Calculated properties

When a Si dangling bond (backed by three Si, a centre of the Pb family) with added H near the interface of SiO2 on (001) silicon (model 2) (1.1 Å into the Si from interface 1) is calculated with r²SCAN (remark: one site in one model; shallow levels aren't counted; a lower structure may be missing), the q for all E_F within the Si band gap is 0.00 e.

When a substitutional Nb impurity at the Si site (NbSi) in zinc-blende Si0.5Ge0.5 (an ordered alloy, charge 0, spin 1/2, about D2d symmetry, nucleus: Ge with 3 Si at 2.39 to 2.40 Å and 1 Nb at 2.54 Å, 2.54 Å from the atom with the most spin, mean of 4 alike) is calculated with HSE (remark: the isotropic part lacks core polarization), the a_iso(⁷³Ge) is 15.5 MHz and the ⁷³Ge anisotropic hf coupling A_aniso (A∥ = A_iso + 2A_aniso) is 0.90 MHz.

We ran rev-vdW-DF2 on an ordered monolayer of the sulfonic acid C8H18O3S (R-SO3H → RSO3* + ½ H2, R = octyl) on pristine RuAl(110) (3.99 molecules per nm², 1 per cell) (remark: this kind of calculation missed its lab check; r2SCAN+rVV10's magnetism here may be an artefact; such tilts were far too large) and found that its polar angle of the tail axis measured from the substrate normal is 41 degrees.

We ran RPBE//r²SCAN+rVV10 on N/Ge(100), coverage 6.3 N nm⁻², adsorbed on the clean p(2×2) buckled-dimer reconstruction (1.28 nm² cell) (remark: a rebuilt layer, which a real surface needn't reach; r2SCAN+rVV10 missed its lab check on level shifts) and found that its vacuum potential energy step change from the unmodified surface, relative to the deep-slab potential is 0.09 eV.

When a Ga atom (bonded to 4 O at 1.83 to 1.91 Å) in amorphous In-Ga-Zn-O (In:Ga:Zn = 2:3:1) (defect-free, quenched sample 8) is calculated with r²SCAN (remark: such values missed their lab check; a learned potential made the glass; the sign means little, as η is near 1), the ⁷¹Ga quadrupolar coupling constant C_Q is 15.9 MHz and the quadrupolar asymmetry parameter η_Q is 0.94.

When hexafluoroacetylacetone (enol) adsorbed on hydroxylated wurtzite ZnO(0001), with 5.6 bridging OH per nm² (coverage 0.92 per nm², intact) is calculated with r²SCAN+rVV10 (remark: the slab has an unscreened polarization field; a bond of the surface opens), the net Bader charge of the adsorbate is -0.34 e and the vacuum level shift upon adsorption is 1.72 eV.

We ran LAK ΔSCF on r²SCAN geometries on an O atom (bonded to 3 Al at 1.74 to 1.79 Å; 4.7 Å into the amorphous Al2O3 from the electrode's outer plane) in a stack of a-Al2O3 between two TaN(001) contacts (remark: atoms' shifts narrowly missed their lab check; one small model of the interface; the stack has a lower, rebuilt form; the oxide's binding energies are probably too high) and found that its O 1s BE (vs. E_F, calibrated to one measured line) is 533.18 eV.

We ran B2GP-PLYP-D3(BJ)//ωB97X-D3(BJ) on the gas-phase dissociative ionization e⁻ + MnEt(CO)4 → Mn(CO)4⁺ + C2H5 + 2 e⁻ (remark: not checked against measurements; a ground state's spin is unsure) and found that its thermochemical reaction threshold ΔE(0 K) is 10.97 eV.

We ran r²SCAN on an O atom (bonded to 3 In and 1 Zn at 2.06 to 2.22 Å) in amorphous In-Zn oxide (In:Zn = 1:5) (defect-free, quenched sample 4) (remark: such values missed their lab check; a learned potential made the glass; the sign means little, as η is near 1) and found that its ¹⁷O quadrupolar coupling constant C_Q is 2.66 MHz and its quadrupolar asymmetry parameter η_Q is 0.94.

When the reaction SiH3N(C(CH3)(NCH3))(CH3)* → Me-amd* + SiH3* on Co(0001) (Me-amd: N,N'-dimethylacetamidinate) is calculated with rev-vdW-DF2 (remark: this method missed its lab check; it probably has a faster way to split; only an estimate, as no saddle converged; a reactant or product has no intact minimum), the transition-state energy relative to the gas-phase reactant is -0.31 eV.

When an O atom (bonded to 1 Ga and 3 Zn at 1.87 to 2.03 Å) in amorphous In-Ga-Zn oxide (In:Ga:Zn = 1:3:6) (defect-free, quenched sample 8) is calculated with HSE06 on r²SCAN geometries (remark: such values missed their lab check; a learned potential made the glass), the ¹⁷O quadrupolar coupling constant C_Q is -2.22 MHz.

We ran rev-vdW-DF2 on CH2CH2OH* on Ir(111) at an EtCp precoverage of 1.9 nm⁻² (1.61 nm² cell) (remark: this method missed its lab check on clean surfaces) and found that its formation energy (gas-phase references: CH4, H2O, H2) is 1.37 eV.

We ran RPBE//r²SCAN+rVV10 on the reaction Ni(PF3)4* → Ni(PF3)4(g) at the added Ni atom (originally bonded to 3 Ni) on Ni(111) with a single adatom (1.30 nm² cell) (remark: not checked against measurements; a state may be metastable) and found that its desorption energy of the volatile etch product is -0.53 eV.

When an extra Ir atom in amorphous Ta2O5 (charge +3, Fermi level at mid-gap, mean over cells' lowest sites) is calculated with r²SCAN (remark: not checked against measurements; a learned potential made the glass), the E_sol vs. bulk Ir is 2.17 eV and the solution energy (atomic Ir reference) is -4.93 eV.

When the gas-phase oxidative addition Ru(acac)2(CO) + HI → RuH(acac)2I(CO) (acac: acetylacetonate) is calculated with transition-state theory with Eckart tunneling on PW6B95-D3(BJ)//ωB97X-D3(BJ) (remark: the same calculation in ωB97M-V missed its lab check on rates; may be far slower at low pressure), the common logarithm of the high-pressure limiting rate coefficient in cm³ molecule⁻¹ s⁻¹ at 100 °C is -17.4, the common logarithm of the high-pressure limiting rate coefficient in cm³ molecule⁻¹ s⁻¹ at 200 °C is -16.6, the common logarithm of the high-pressure limiting rate coefficient in cm³ molecule⁻¹ s⁻¹ at 300 °C is -16.1 and the common logarithm of the high-pressure limiting rate coefficient in cm³ molecule⁻¹ s⁻¹ at 400 °C is -15.7.

When the reaction Al(CH3CH(CH2)CH3)2* + CuI* → Al(CH3CH(CH2)CH3)2I* + Cu* on Al/Cu-terminated θ-CuAl2(101) is calculated with rev-vdW-DF2 (remark: this method puts whole depositions too far uphill), the energy change of the surface reaction, each species adsorbed on its own is 0.21 eV.

When an O atom (neighbours Ga at 1.84 Å (which has 5 O), Ga at 1.87 Å (5 O), Zn at 1.94 Å (5 O); 2.4 Å from the defect) at interstitial H (charge -1; as H on metal; nearest metals In at 1.8 Å, Ga at 2.5 Å, Zn at 2.7 Å, In at 3.0 Å and Ga at 3.1 Å) in amorphous In-Ga-Zn-O (In:Ga:Zn = 3:2:1) is calculated with r²SCAN (remark: not checked against measurements; a learned potential made the glass; usually not the lowest form at this charge; without the cell's charged background, about 0.2 eV higher per unit of positive charge; with the core hole its sign may differ), the initial-state O 1s core-level shift (CLS) from the mean O binding energy in the defect-free film is -0.67 eV and the initial-state chemical shift of the O 1s XPS binding energy from the same atom's defect-free value is -0.84 eV.

When Be migration by the vacancy mechanism in Al3Sc (space group Pm-3m) (on Al's site, paired with a vacancy of Al) is calculated with optB86b-vdW on r²SCAN geometries (remark: not checked against measurements; activation energies built on it missed their lab check), the barrier to long-range 3D migration is 1.00 eV and the highest saddle-point energy for solute jumps, relative to the most stable solute–vacancy pair is 0.97 eV.

We ran BEEF-vdW on rescaled rev-vdW-DF2 geometries on the TiN(100) surface with one N atom 2.1 Å below it replaced by Ga (remark: the same calculation in rev-vdW-DF2 missed its lab check on pure metals; run without spin, though it may be magnetic) and found that its Ga-for-N substitution energy relative to gas-phase GaH3 less 3/2 H2 (Ga source) and gas-phase NH3 less 3/2 H2 (N sink) is 4.81 eV and its segregation energy relative to the equivalent site 4.3 Å below the surface (negative if this site is favored) is -0.29 eV.

We ran PBEsol ΔSCF on r²SCAN+rVV10 geometries on a Si atom (in C3H9OSi; bonded to O and 3 C) of reacted SiMe3(OH) (split into C3H9OSi (on Zr) and H (on O)) on pristine monoclinic ZrO2(-111) (coverage 0.75 per nm²) (remark: its lab check passed, but had no case like this; other products may be lower) and found that its Si 2p3/2 core ionization energy (relative to the vacuum level of the surface with no adsorbate, calibrated using one experimental peak) is 105.39 eV.

We ran r²SCAN on In2O3 (Ia-3) with Te on 3.12% of the In sites (9.5×10²⁰ cm⁻³) (periodic array of neutral dopants, site beside 6 O, at the undoped r2SCAN lattice, site symmetry 3, no spin-orbit coupling) (remark: the same calculation in HSE06 missed its lab check; another form is close in energy, and other methods may prefer it) and found that its Fermi level relative to the valence band maximum is 2.975 eV, its shift of the absorption edge to higher energy is 1.342 eV, its electron Drude effective mass is 0.432 mₑ and its unscreened plasma energy ħω_p is 1.75 eV.

When the reaction Zn* + 2 F* + NMe3(g) → Zn vacancy + ZnF2(NMe3)(g) at a top Zn atom (originally bonded to 5 F) on ZnF2(110) (1.65 nm² cell) is calculated with RPBE//r²SCAN+rVV10 (remark: not checked against measurements), the overall energy of reaction per atom etched is 1.20 eV.

We ran HSE06 ΔSCF on a Ge atom (bonded to 1 O at 1.86 Å, 1 F at 2.02 Å and 3 Ge at 2.49 to 2.69 Å; bonded to the added F; 0.2 Å into the Ge from the interface) at a Ge dangling bond (backed by three Ge) with added F (charge 0; 0.1 Å into the amorphous Al2O3 from the interface) in a stack of Al2O3 on Ge(001) (remark: atoms' shifts narrowly missed their lab check; one small model of the interface; includes a wider rearrangement of the stack) and found that its Ge 2p chemical shift relative to the same atom in the absence of the defect is 1.21 eV.

We ran harmonic transition-state theory on optB88-vdW//rev-vdW-DF2 on the reaction SiH3CH3* → CH3* + SiH3* on Co/Si-terminated CoSi(100) precovered with 3.2 Me-amd per nm² (1.56 nm² cell, Me-amd: N,N'-dimethylacetamidinate) (remark: the same calculation in rev-vdW-DF2 missed its lab check on clean surfaces' barriers; the layer has a lower arrangement that the search missed) and found that its log10 of the reverse rate constant in s⁻¹ at 300 °C, per site at unit coverages is 0.3 and its log10 of the reactive uptake coefficient at 300 °C, excluding site blocking by the layer is -12.0.

When a substitutional Sb impurity at the Mg site (SbMg) in ordered Mg0.25Zn0.75Se (space group P-43m) (an ordered alloy) is calculated with HSE, the minimum Sb–Se interatomic distance in charge state +3 is 2.53 Å, the distance of the Sb atom from the lattice site, charge +3 is 0.01 Å, the minimum Sb–Se interatomic distance in charge state +2 is 2.65 Å, the distance of the Sb atom from the lattice site, charge +2 is 0.00 Å, the minimum Sb–Se interatomic distance in charge state +1 is 2.74 Å and the distance of the Sb atom from the lattice site, charge +1 is 0.00 Å.

When a Se substitutional neighboring N in an interstitial position (Se_Si–N_i) in elemental silicon (in its lowest form at each charge) is calculated with HSE, the formation enthalpy change ΔH_f of the defect (q = +1, E_F = E_VBM) at -1.5% hydrostatic volumetric strain is 138 meV, the formation enthalpy change ΔH_f of the defect (q = +1, E_F = E_VBM) at +1.5% hydrostatic volumetric strain is -136 meV, the change in defect formation energy at -2% biaxial strain in the (001) plane, most favorable orientation, charge state +1, Fermi level at the VBM is 178 meV, the change in defect formation energy at +2% biaxial strain in the (001) plane, most favorable orientation, charge state +1, Fermi level at the VBM is -150 meV, the formation energy at -1% strain under [110] uniaxial stress relative to the unstrained crystal, charge state +1, energetically most favourable orientation, Fermi level at the valence band maximum is 63 meV and the formation energy at +1% strain under [110] uniaxial stress relative to the unstrained crystal, charge state +1, energetically most favourable orientation, Fermi level at the valence band maximum is -101 meV.

We ran HSE on Mg on Hf's site next to W on Hf's site in HfZrO4 (space group Pc) (an ordered alloy, in its lowest form at each charge) (remark: not checked against measurements) and found that its ΔE_f (q = 0) at a hydrostatic volume change ΔV/V_0 = -1.5% is -76 meV, its ΔE_f (q = 0) at a hydrostatic volume change ΔV/V_0 = +1.5% is 47 meV, its change in defect formation energy at -2% biaxial strain in the (001) plane for charge state 0 is -205 meV, its strain-induced shift in formation energy for charge state q = 0, uniaxial stress along [100], ε = -1% is -10 meV and its strain-induced shift in formation energy for charge state q = 0, uniaxial stress along [100], ε = +1% is -10 meV.

We ran PBEsol ΔSCF on r²SCAN+rVV10 geometries on a C atom (in C2H6AlO; bonded to 2 H, C and Al) of the adsorbed product of the step O-AlEt2* + H2O → O-AlEt(OH)* + C2H6 (earlier: AlEt3 monomer binds at O-H and loses Et as C2H6) on amorphous InGaZnO4 with 6.9 OH per nm² (coverage 0.86 per nm²) (remark: not checked against measurements; one small patch, and a learned potential made the glass; the surface is metastable, as it has a lower form; the product may have lower forms) and found that its C 1s BE shift from C bound to 2 H, C and Al in gas-phase TEAl is -1.52 eV.

When the aqueous cleavage of the Si-O bond of Si(OH)3-OB(OH)2 (a cluster model of borosilicate glass) by HO2⁻ (keeping its O-O bond) (3 further explicit waters, etchant at 1 mol/L, associative path) is calculated with PBE0-D3(BJ)/SMD//B3LYP-D4 (remark: this method missed its lab check; the change with temperature is unreliable), the per-bond log10 TST rate (rate in s⁻¹) for 1 M etchant at T = 80 °C is 4.0.

When an extra Cl atom in amorphous TiSi (mean over cells, without zero-point energy) is calculated with r²SCAN (remark: not checked against measurements; a site's energy may be too low, if the glass itself settled; a most stable site has a host atom moved to another place, and a lower one may have been missed; one hop may have a higher saddle; a saddle's energy may be too low, if the glass itself settled; an unconverged hop may be higher; for H in metallic glasses such barriers are mostly above the measured ones; a learned potential made the glass), the diffusion activation energy is 2.80 eV.

When an O atom (bonded to 3 Ga; 2.68 Å from the defect) at an O vacancy holding two H (charge 0; as two H on metals; the missing O was bonded to 1 Ga and 3 Zn; nearest metals Zn at 2.0 Å, Ga at 2.2 Å, Zn at 2.3 Å, Zn at 2.3 Å and Ga at 3.3 Å) in gallium zinc oxide (amorphous, 1 Ga per 2 Zn) is calculated with r²SCAN (remark: not checked against measurements; a learned potential made the glass; with the core hole its sign may differ), the initial-state O 1s core-level shift (CLS) from the mean O binding energy in the defect-free film is 0.61 eV and the initial-state chemical shift of the O 1s XPS binding energy from the same atom's defect-free value is -0.30 eV.

We ran r²SCAN+rVV10//rev-vdW-DF2 on *Si2H6 + *Cl → *SiH3SiH2 + *HCl on tetragonal WSi2(112), Si-terminated, with 8.0 Cl/nm² preadsorbed (1.24 nm² cell) (remark: the same calculation in rev-vdW-DF2 missed its lab check on clean surfaces' barriers; the layer has a lower arrangement that the search missed; the barrier may be too high, as the path starts above the reactants' lowest state; the surface itself rearranges; the layer rearranges into a higher form than its reference, and a lower one may exist; may include a further rebuilding of the surface) and found that its change in apparent activation energy relative to the clean surface, both measured from the gas phase is 1.80 eV.